| Compound | System | Theory | Remark | Result |
|---|---|---|---|---|
| NaCl-type ZnO with Co substituting 8.33% of the cations | fully relaxed, single Zn₄₄Co₄O₄₈ SQS | DFT (r2SCAN) | the same calculation in r2SCAN+rVV10 missed its lab check; a structure has almost no gap, so the k-mesh may be too coarse | total energy relative to the wurtzite structure 192.3 meV per formula unit |
| amorphous In-Ga-O with In:Ga = 1:5 | H atom (of a hydroxyl; nearest O at 0.999 and 1.70 Å; its O has Ga at 1.87 Å (which has 4 O), In at 2.19 Å (5 O)) at interstitial H (charge +1; as a hydroxyl; nearest metals Ga at 2.4 Å, In at 2.6 Å, Ga at 2.7 Å, Ga at 2.9 Å and Ga at 3.0 Å) | HSE06 on r2SCAN geometries | such values missed their lab check, which had only other elements; a learned potential made the glass | C_Q (e²qQ/h) of ²H 0.195 MHz; η (EFG) 0.15 |
| α-cristobalite SiO2(101) with 4.9 single silanols per nm² | band of the torsion of OH bonded to Si (mixed with the bend of OH bonded to Hf; one mode per cell) at the reacting site after the step O-Hf(C5H5)(OH)2* + H2O → O-Hf(OH)3* + CpH (earlier: HfCp(NMe2)3 binds at O-H and loses NMe2 as HNMe2, then H2O replaces the grafted group's NMe2 with OH, releasing HNMe2 (twice)), 1.6 nm² cell | r2SCAN+rVV10 | such values missed their lab check in r2SCAN+rVV10; the product may have lower forms | harmonic frequency ω 923 cm-1; harmonic wavenumber with deuterium substituted for hydrogen 676 cm-1 |
| transformation of H₂O₂ plus Si(OH)₃(OSiH₃) into H₂O plus Si(OH)₂(OOH)(OSiH₃) under aqueous conditions | un-ionized molecules at 1 M in pure water, without explicit solvation | r2SCAN-D4/SMD//B3LYP-D4 | checked against only a few measurements | Gibbs free energy change for the reaction at 25 °C 22.8 kJ mol⁻¹ |